DFT results

crystal; symmetry; case; method; remark; result
Y2MgSe3; -; (001)-cut slab, about 9 Å thick (on the ordered crystal's own axes), with Sc for the outermost Y; HSE06; -; computed band-gap energy 0.00 eV
ScYO2; R-3m; neutral vacant Sc site, 28-atom cell; MS-B86bl; doubtful: the moment doesn't fit the electron count, so bands are partly filled on this k-mesh; "net spin magnetisation per cell 0.556 μ_B; largest on-site spin moment 0.037 μ_B"